Simulation summary

1. RaSrO2 in P63/mmc: r2SCAN net moment 0.00 μB per atom
2. CsCuH2S2 in #14: r2SCAN+rVV10 net moment 0.00 μB per atom
3. CaTa3Mo2N4 in #11: PBE net moment 0.00 μB per atom
4. Rh3CuSn2 in #12: r2SCAN net moment 0.00 μB per atom
5. LiMoO2 in #12: r2SCAN+U net moment 0.00 μB per atom
6. Ca2H2S3 in #164: r2SCAN net moment 0.00 μB per atom
7. SmFe2B2 in #70: PBEsol (remark: 4f moments left out) net moment 0.00 μB per atom
8. hexagonal lithium peroxide: r2SCAN net moment 0.00 μB per atom
9. CeCoSi in P4/nmm: PBE net moment 0.40 μB per atom
10. Ba2Rh3Ga in #166: r2SCAN net moment 0.00 μB per atom
11. LaB2N3 in C2221: r2SCAN+rVV10 net moment 0.00 μB per atom
12. ScGa5(BO3)6 in #147: r2SCAN net moment 0.00 μB per atom
13. calcium amide (Ca(NH2)2) in #12: r2SCAN+rVV10 net moment 0.00 μB per atom
14. LuIrSi3 in I4mm: r2SCAN net moment 0.00 μB per atom
15. Li2RuGe in #216: PBEsol net moment 0.00 μB per atom
16. PbHgF4 in #70: r2SCAN net moment 0.00 μB per atom
17. TbNiC2 in #38: r2SCAN (remark: 4f moments left out) net moment 0.00 μB per atom
18. CaLaCu4 in #191: r2SCAN net moment 0.00 μB per atom
19. K2Tl10U3O15 in Cm: PBEsol net moment 0.00 μB per atom
20. RbLaO2 in #166: r2SCAN+rVV10 net moment 0.00 μB per atom
21. sodium tetrachloromercurate(II) (Na2HgCl4) in #55: r2SCAN+rVV10 net moment 0.00 μB per atom
22. NiRhAs in P4/nmm: r2SCAN net moment 0.00 μB per atom
23. SnIF in Pnma: r2SCAN net moment 0.00 μB per atom
24. Lu2HgS4 in #62: r2SCAN+rVV10 net moment 0.00 μB per atom